Simulation summary

H2 O8 Se2 Zn1 in P21/c, temperature: 300 K / r2SCAN meta-GGA / median lifetime (heat carriers) 4.4 ps
Sc2Co12P7 in P-6 / r²SCAN + spin-orbit coupling / magnetic anisotropy constant 0.23 MJ/m³ / magnetic anisotropy energy 0.12 meV per magnetic atom / magnetic anisotropy field 2.0 T / magnetic hardness parameter 1.80 / bound on the energy product 18 kJ/m³
AgBiF4 in P4/mmm, S on F's site / DD-RSH-CAM / transition level above valence band (+1/0) 2.67 eV / transition level below conduction band (+1/0) 3.43 eV
zircon-type LuVO4 in I41/amd, O vacancy / HSE06 hybrid DFT (remark: further charges may be stable) / transition level above valence band (+2/+1) 3.16 eV / transition level below conduction band (+2/+1) 1.32 eV / transition level below conduction band (+1/0) 0.92 eV
stillwellite-type BaBAsO5, temperature: 300 K / r2SCAN meta-GGA / four phonon percent of heat carrying phonons scattering 11 / tunnelling percent of conductivity 23
Fe1 Sb2 in I4/mcm / r²SCAN + spin-orbit coupling / magnetic anisotropy constant -1.28 MJ/m³ / magnetic anisotropy energy -0.49 meV per magnetic atom
TiBr2 in P-3m1 / r²SCAN + spin-orbit coupling / magnetic anisotropy constant 0.069 MJ/m³ / magnetic anisotropy energy 0.035 meV per magnetic atom
Mg2 S3 Zn1 in Cc / r2SCAN meta-GGA / rms displacement at 298 K (Mg, a) 0.108 Å / rms displacement at 298 K (Mg, b) 0.108 Å / rms displacement at 298 K (Mg, c) 0.109 Å / rms displacement at 298 K (Zn, a) 0.108 Å / rms displacement at 298 K (Zn, b) 0.108 Å / rms displacement at 298 K (Zn, c) 0.108 Å
Ti4Co3Ir in R-3m / r²SCAN + spin-orbit coupling / orbital moments (spins along c, Ir) 0.019 μB / orbital moments (spins along a, Ir) 0.019 μB
Co1 Fr1 K2 O2 in I4/mmm / r²SCAN + spin-orbit coupling / orbital moments (spins along c, Co) 0.033 μB / orbital moments (spins along c, O) 0.000 μB / orbital moments (spins along a, O) 0.002 μB
Cl5 Cs1 Hg1 K2 in Immm / r²SCAN+rVV10 / field gradient Vzz (Hg) 3.07 ×10²¹ V/m² / field gradient's asymmetry (Hg) 0.25 / quadrupole coupling size (Hg) 28.8 MHz / highest NQR line (Hg) 14.5 MHz
CoSb3 (110)/cubic GaN (110) junction / r²SCAN+rVV10 with HSE06 band edges (remark: this method missed its lab check) / conduction offset (film less substrate) -0.32 eV